At the DD-RSH-CAM level, interstitial Au in cubic Sc2O3 (space group Ia-3) (remark: a lower state may be missing; the carriers may be the host's own; a charge may not be stable; a further charge may be stable; this method missed its lab check) shows a highest stable charge state of 5 e.

At the HSE06 on r²SCAN geometries level, an O atom (bonded to 2 In and 2 Zn; 2.46 Å from the defect) at an O vacancy (charge +2; the missing O was bonded to 2 In and 2 Zn; nearest metals Zn at 1.7 Å, In at 2.2 Å, In at 2.3 Å, Zn at 2.9 Å and Zn at 3.2 Å) in amorphous In-Zn-O with In:Zn = 1:2 (remark: such values missed their lab check; a learned potential made the glass) shows a ¹⁷O NMR quadrupolar coupling parameter C_Q of 3.01 MHz.

According to r²SCAN+rVV10, a substrate-free HfO2 film 6 cation layers thick, cut parallel to the (-111) plane of the monoclinic P21/c crystal (after adsorption of 2 H2O per 44 Å² on each of the two surfaces) (remark: not checked against measurements) has an interlayer spacing between cation layers 1 and 2 (numbered from the surface, averaged over both faces) of 3.138 angstrom, an interlayer spacing between cation layers 2 and 3 (numbered from the surface, averaged over both faces) of 3.141 angstrom and an interlayer spacing between cation layers 3 and 4 (numbered from the surface, averaged over both faces) of 3.140 angstrom.

According to HSE06 (partly with r²SCAN force constants) + T-matrix and Boltzmann transport, iron at an interstitial site (Fe_i) in wurtzite aluminum nitride (defect charge +3, spin moment 1 μ_B, scattering by free carriers excluded, direction-averaged) (remark: the same calculation in r2SCAN missed its lab check on dopants that give free carriers; the defect's scattering is probably a little low; leaves out scattering by the defect's spin or reorientation) has a critical defect concentration for a 10% drop in κ_L at 300 K of 5.8e+18 cm⁻³ and a critical defect concentration for a 50% drop in κ_L at 300 K of 7.5e+19 cm⁻³.